First-principles data

crystal & symmetry & theory & result & observed \\
\hline
CaI$_3$Tl & Cmcm, #63 & r2SCAN+rVV10 shifted to the HSE06 gap & n (E ∥ a, λ = 589 nm) 2.24; refractive index n$_b$ at 589 nm 2.23; real part of the refractive index for E ∥ c at 589 nm 2.21 & - \\
KPdCmO3 & C2/m & r2SCAN shifted to the HSE06 gap & principal refractive index at 589 nm (axis inclined 4° to c) 2.09; principal refractive index at 589 nm (axis close to the bc-plane normal) 2.44; refractive index n$_b$ at 589 nm 2.49 & - \\
BaLa$_2$Se$_4$ & Cmcm, #63 & r2SCAN+rVV10 shifted to the HSE06 gap & n (E ∥ a, λ = 589 nm) 2.67; refractive index n$_b$ at 589 nm 2.65; real part of the refractive index for E ∥ c at 589 nm 2.61 & - \\
Cu2V2O7 & C2/c & r2SCAN shifted to the HSE06 gap & principal refractive index at 589 nm (axis close to the bc-plane normal) 2.14; refractive index n$_b$ at 589 nm 2.63; principal refractive index at 589 nm (axis inclined 3° to c) 2.69 & refractive index 2.055 (β, at 589 nm) \\
C18H10FeN4 & P-1 & r2SCAN+rVV10 shifted to the HSE06 gap & principal refractive index at 589 nm (axis inclined 28° to c) 2.10; RI at 589 nm (vibration direction 35° from a) 1.99; refractive index at 589 nm for light polarized at 17° to b 2.92 & - \\
CsSe$_4$SrV & P2$_1$/m, #11 & r2SCAN+rVV10 shifted to the HSE06 gap & principal refractive index at 589 nm (axis inclined 45° to c) 2.72; RI at 589 nm (vibration direction 25° from a) 3.20; refractive index n$_b$ at 589 nm 3.26 & - \\
C$_{14}$H$_{12}$N$_2$O$_5$ & P$\bar{1}$, #2 & r2SCAN+rVV10 shifted to the HSE06 gap & refractive index at 589 nm for light polarized at 50° to b 1.50; 589 nm index of refraction with vibration direction nearly normal to (001) 2.00; RI at 589 nm (vibration direction 38° from a) 2.39 & - \\
Br$_8$PuTl$_2$U & P2/m, #10 & r2SCAN+U shifted to the HSE06 gap & refractive index n$_b$ at 589 nm 1.69; RI at 589 nm (vibration direction 37° from a) 1.82; principal refractive index at 589 nm (axis inclined 38° to c) 1.93 & - \\
C12H11ClFeO & P21 & r2SCAN+rVV10 shifted to the HSE06 gap & refractive index n$_b$ at 589 nm 1.75; 589 nm index of refraction with vibration direction nearly normal to (001) 1.80; RI at 589 nm (vibration direction 4° from a) 1.88 & - \\
La$_2$O$_6$W & C2/c, #15 & r2SCAN shifted to the HSE06 gap & refractive index n$_b$ at 589 nm 2.07; n(589 nm, E ⊥ ab) 2.09; n (E ∥ a, λ = 589 nm) 2.14 & - \\
Tl2NpI4Br2 & C2/m & r2SCAN+rVV10 shifted to the HSE06 gap & RI at 589 nm (vibration direction 24° from a) 2.29; index of refraction at 589 nm for light polarized almost perpendicular to the ac-plane 2.35; principal refractive index at 589 nm (axis inclined 13° to c) 2.39 & - \\
olivine-type CaInS$_4$Yb & - & r2SCAN+rVV10 shifted to the HSE06 gap & n (E ∥ a, λ = 589 nm) 2.83; refractive index n$_b$ at 589 nm 3.11; real part of the refractive index for E ∥ c at 589 nm 2.61 & - \\